crystal & space group & functional & remark & formation energy from the elements [eV atom⁻¹] \\
\hline
In₃AuAg₄ & P2/m & r²SCAN & doubtful: it includes the strain energy of another functional's geometry & 0.0 \\